tetragonal CsCaHCl2 (P4/mmm); r2SCAN+rVV10; electrons per atom (filled shells, Cs 5p) 6.0; band centre from the valence band top (filled shells, Cs 5p) -7.77 eV; electrons per atom (filled shells, H 1s) 1.7; band centre from the valence band top (filled shells, H 1s) -0.82 eV; electrons per atom (filled shells, Cl 3p) 5.8; band centre from the valence band top (filled shells, Cl 3p) -3.06 eV
rhombohedral Ta2Mn3Co (R-3m); r2SCAN; electrons per atom (filled shells, Ta 5d) 4.1; band centre from the Fermi level (filled shells, Ta 5d) -2.55 eV; electrons per atom (filled shells, Mn 3d) 5.8; band centre from the Fermi level (filled shells, Mn 3d) -2.32 eV; electrons per atom (filled shells, Co 3d) 7.8; band centre from the Fermi level (filled shells, Co 3d) -2.62 eV
monoclinic Sr3Mn2VO9 (P2/c); r2SCAN+U; electrons per atom (filled shells, Mn 3d) 4.8; band centre from the valence band top (filled shells, Mn 3d) -4.23 eV; electrons per atom (filled shells, V 3d) 2.9; band centre from the valence band top (filled shells, V 3d) -4.82 eV; electrons per atom (filled shells, O 2p) 5.1; band centre from the valence band top (filled shells, O 2p) -3.20 eV
monoclinic Na2ThGeS4 (P2/m); r2SCAN; electrons per atom (filled shells, S 3p) 4.7; band centre from the valence band top (filled shells, S 3p) -2.33 eV
MnFeZnGa (I-4m2); r2SCAN; electrons per atom (filled shells, Ga 4s) 1.4; band centre from the Fermi level (filled shells, Ga 4s) -7.36 eV; electrons per atom (filled shells, Ga 4p) 3.0; band centre from the Fermi level (filled shells, Ga 4p) -3.81 eV
orthorhombic YPt2Si (Pnma); r2SCAN; electrons per atom (filled shells, Y 4d) 2.1; band centre from the Fermi level (filled shells, Y 4d) -3.25 eV; electrons per atom (filled shells, Pt 5d) 9.0; band centre from the Fermi level (filled shells, Pt 5d) -3.91 eV; electrons per atom (filled shells, Si 3p) 2.9; band centre from the Fermi level (filled shells, Si 3p) -4.42 eV
trigonal Ac3InGa5O14 (P321); r2SCAN; electrons per atom (filled shells, In 5s) 0.5; band centre from the Fermi level (filled shells, In 5s) -4.50 eV; electrons per atom (filled shells, In 5p) 0.7; band centre from the Fermi level (filled shells, In 5p) -2.63 eV; electrons per atom (filled shells, Ga 4s) 0.5; band centre from the Fermi level (filled shells, Ga 4s) -4.98 eV
Bi14MoO24 (P1); r2SCAN; electrons per atom (filled shells, Bi 6s) 1.7; band centre from the valence band top (filled shells, Bi 6s) -8.00 eV; electrons per atom (filled shells, Bi 6p) 1.4; band centre from the valence band top (filled shells, Bi 6p) -3.21 eV; electrons per atom (filled shells, Mo 4d) 3.5; band centre from the valence band top (filled shells, Mo 4d) -4.58 eV